Computed values

1. low-density non-crystalline InGaZnO4 (mass density 5.53 g/cm³), H atom (of a hydroxyl; nearest O at 0.972 and 2.63 Å; its O has Zn at 2.02 Å (which has 4 O), Zn at 2.06 Å (4 O), Zn at 2.10 Å (4 O)) at interstitial H (charge -1; as a hydroxyl; nearest metals Zn at 2.4 Å, Zn at 2.5 Å, Zn at 2.6 Å, In at 3.3 Å and Ga at 3.4 Å): r2SCAN (remark: such values missed their lab check, which had only other elements; a learned potential made the glass; it may ionize in a larger cell; metals trap two of the electrons, and in HSE06 such forms are almost never as stable as charge +1; includes a lasting rearrangement of the glass) ²H C_Q 0.283 MHz, electric-field-gradient (EFG) asymmetry η 0.02
2. CsCl-type RhAl(110) with an ordered adlayer of one O atom per primitive surface cell, single primitive cell in the surface plane, no lateral supercell: r2SCAN + Boltzmann transport (remark: this method missed its lab check on pure metals; the layer's order was imposed; the layer has no moiré or disorder to scatter from) diffusivity of surface scattering, 1 - p (0 if perfectly specular) 0.125, direction-averaged (ρ − ρ_bulk)·d per surface of a thick film 3.53 μΩ cm nm, one surface's contribution to (ρ − ρ_0)d in a thick film with current along [001] 1.73 μΩ cm nm, one surface's contribution to (ρ − ρ_0)d in a thick film with current along [1-10] 5.39 μΩ cm nm